DFT results

Task: estimate the HSE06 ΔSCF on r2SCAN geometries result for a random atom in indium gallium oxide (amorphous, 3 In per 1 Ga) (defects: none) (remark: not checked against measurements; a learned potential made the glass).
Answer: In 3d XPS binding-energy shift from the element's mean in the defect-free film (16-site average) 0.02 eV, In 3d core-level binding energy shift relative to the In average in the defect-free film (minimum over 16 sites) -0.33 eV, In 3d BE shift vs. the defect-free film's In mean (highest of 16 sites) 0.37 eV, In 3d ΔBE spread (1σ over 16 sites) 0.23 eV, mean In 3d core-level binding-energy shift over the 10 sites bonded to 5 O (relative to the In mean in the defect-free film) 0.09 eV and mean In 3d core-level binding-energy shift over the 6 sites bonded to 6 O (relative to the In mean in the defect-free film) -0.10 eV

Q: What does LAK ΔSCF on r2SCAN geometries give for an In atom (with a share of the trapped electrons; neighbours O at 2.12, 2.15, 2.16, 2.22 and 2.52 Å; nearest metal Zn at 2.94 Å; 4.73 Å from the defect) at interstitial H (charge -1; as a hydroxyl; nearest metals In at 2.6 Å, In at 2.6 Å, In at 2.6 Å, Ga at 2.7 Å and Zn at 2.9 Å) in amorphous 5:1:6 indium-gallium-zinc oxide (remark: not checked against measurements; a learned potential made the glass; it may ionize in a larger cell; metals trap two of the electrons, and in HSE06 such forms are almost never as stable as charge +1; includes a lasting rearrangement of the glass; without the cell's charged background, about 0.2 eV higher per unit of positive charge)?
A: The indium 3d core-level binding energy minus its mean value in the film without defects is -0.55 eV.

Q: What does r2SCAN ΔSCF give for an In atom (with a share of the trapped electrons; neighbours O at 2.20, 2.22, 2.26, 2.30 and 2.43 Å; nearest metal Ga at 2.76 Å; 2.92 Å from the defect) at interstitial H (charge -1; as a hydroxyl; nearest metals Ga at 2.4 Å, Zn at 2.4 Å, Ga at 2.5 Å, Ga at 2.5 Å and In at 2.8 Å) in amorphous 1:4:1 indium-gallium-zinc oxide (remark: not checked against measurements; a learned potential made the glass; metals trap two of the electrons, and in HSE06 such forms are almost never as stable as charge +1; without the cell's charged background, about 0.2 eV higher per unit of positive charge)?
A: The indium 3d core-level binding energy minus its mean value in the film without defects is -0.35 eV.

Task: estimate the r2SCAN ΔSCF result for a niobium substitutional on indium in cubic InP [F-43m] (charge +2, atom: In with 4 P at 2.54 to 2.66 Å, 4.2 Å from the defect) (remark: such values missed their lab check, which had only other elements; one k-point can split like atoms by about 0.3 eV).
Answer: In 3d core-level shift (CLS) referenced to the ideal bulk crystal 0.53 eV, initial-state In 3d binding-energy shift with respect to the pristine crystal 0.56 eV and final-state term of the In 3d CLS (referenced to the defect-free bulk) -0.03 eV